Simulation summary

Within LDA, InAlAsSb (P2<sub>1</sub>/m) is found to have a D(E) averaged from about 0.2 eV below to about 0.2 eV above E<sub>F</sub> of 0.369 states/eV per atom.
HfMoWN3 (Imm2) (at 2.5 GPa) was studied in HSE06, where its D(E) averaged from about 0.2 eV below to about 0.2 eV above E<sub>F</sub> equals 0.372 states/eV per atom.
CsMoSO<sub>6</sub> (P312) was studied in PBEsol, where its D(E) averaged from about 0.2 eV below to about 0.2 eV above E<sub>F</sub> equals 0.255 states/eV per atom, its spin polarisation in the vicinity of the Fermi level equals 11.75 % and its max. atomic spin moment m<sub>s</sub> equals 0.155 Bohr magnetons.
Within vdW-DF-cx, CrAg<sub>2</sub> (Cmcm) (remark: not the ground state) is found to have a D(E) averaged from about 0.2 eV below to about 0.2 eV above E<sub>F</sub> of 0.511 states/eV per atom, a spin polarisation in the vicinity of the Fermi level of 12.76 % and a max. atomic spin moment m<sub>s</sub> of 4.069 Bohr magnetons.
Mg<sub>6</sub>MnAs<sub>2</sub> (P-62m) (uniaxially strained by +1.5% along [0001], zero transverse strain) was studied in LDA, where its D(E) averaged from about 0.2 eV below to about 0.2 eV above E<sub>F</sub> equals 0.654 states/eV per atom, its spin polarisation in the vicinity of the Fermi level equals -47.79 % and its max. atomic spin moment m<sub>s</sub> equals 3.270 Bohr magnetons.
Within r²SCAN, La₂DyAg (I4/mmm) is found to have a D(E) averaged from about 0.2 eV below to about 0.2 eV above E<sub>F</sub> of 2.029 states/eV per atom, a spin polarisation in the vicinity of the Fermi level of -44.71 % and a max. atomic spin moment m<sub>s</sub> of 4.804 Bohr magnetons.
BaNbB4 (P6/mmm) was studied in TM, where its D(E) averaged from about 0.2 eV below to about 0.2 eV above E<sub>F</sub> equals 0.308 states/eV per atom.
Within SCAN+rVV10, InB4NP4 (R3m) (remark: doubtful: the cell isn't fully relaxed) is found to have a D(E) averaged from about 0.2 eV below to about 0.2 eV above E<sub>F</sub> of 0.124 states/eV per atom.
Within HSE06, Cr<sub>2</sub>B (I4/mcm) (under biaxial strain of +2% in the (001) plane, other dimensions fixed) is found to have a D(E) averaged from about 0.2 eV below to about 0.2 eV above E<sub>F</sub> of 0.379 states/eV per atom, an energy difference ΔE with respect to the unstrained lattice of 16.76 meV per atom and a mean in-plane stress σ<sub>∥</sub> (positive = tensile) of 14.06 GPa.
CaCu<sub>2</sub>Al (R-3m) was studied in PBEsol+D3(BJ), where its D(E) averaged from about 0.2 eV below to about 0.2 eV above E<sub>F</sub> equals 0.440 states/eV per atom and its average Fermi velocity equals 7.336 10⁵ m/s.
Within r²SCAN, Nb<sub>2</sub>Pt (I4/mcm) is found to have a D(E) averaged from about 0.2 eV below to about 0.2 eV above E<sub>F</sub> of 0.857 states/eV per atom.
Within AM05, Nb2Ti3Mo4 (P-3m1) is found to have a D(E) averaged from about 0.2 eV below to about 0.2 eV above E<sub>F</sub> of 1.084 states/eV per atom.